Computed values

Sr2Pd3ZnAl4 [#115] was studied in r2SCAN, where its ρλ product along the least favorable axis equals 28.2 ×10⁻¹⁶ Ω m².